First-principles data

[r²SCAN+rVV10] ordered CuGa₀.₅Al₀.₅Te₂ [I-42m], at 600 K: 50% thermal conductivity accumulation frequency at 100 nm grain size = 46 cm⁻¹, 90% thermal conductivity accumulation frequency at 100 nm grain size = 98 cm⁻¹
[PBEsol with spin–orbit coupling] HfMoAs [P-62m]: Tc (μ* = 0.10) = 0.00 K, Tc (μ* = 0.16) = 0.00 K
[r²SCAN] Tm2S3 [R-3c], at 600 K: third- to second-order force ratio F3/F2 in percent at classical thermal displacements = 26, four-phonon share of heat-carrying phonon scattering in per cent = 11, 100 × κC/(κP + κC) = 6
[r²SCAN+rVV10] Al₃AsSe₃ [Cm]: E_above_hull = 13 meV per atom, cohesive energy (E_coh) = 4.07 eV per atom, density = 3.86 g/cc
[r²SCAN] InTa₇O₁₉ [P-6c2]: r.m.s. amplitude of thermal vibration of In along the c-axis at T = 298 K = 0.106 Å, u_rms,⊥c(In, 298 K) = 0.084 Å, r.m.s. amplitude of thermal vibration of Ta along the c-axis at T = 298 K = 0.062 Å, u_rms,⊥c(Ta, 298 K) = 0.064 Å, r.m.s. amplitude of thermal vibration of O along the c-axis at T = 298 K = 0.092 Å, u_rms,⊥c(O, 298 K) = 0.085 Å
[r²SCAN+U] NiRhF6 [R-3], at 300 K: κL along a = 9.2 W/m-K, phonon thermal conductivity along b = 9.2 W/m-K, lattice thermal conductivity along the c axis = 13 W/m-K
[r²SCAN+rVV10] MgHgSe2 [Cm]: specific heat at constant volume at 298 K = 0.248 J/g·K
[r²SCAN+rVV10 and r²SCAN] hexagonal K₃Bi [P6₃/mmc]: band center of the strongest IR absorption = 71 cm⁻¹, integrated molar absorption coefficient of the strongest IR band = 128 km/mol, total integrated IR intensity = 255 km/mol, frequency of the highest polar LO mode = 133 cm⁻¹